First-principles data

According to r2SCAN+rVV10, PdNiGe$_2$ (space group P2$_1$/m, no. 11) has a DOS within ~0.4 eV of E$_F$ of 0.312 states/eV per atom.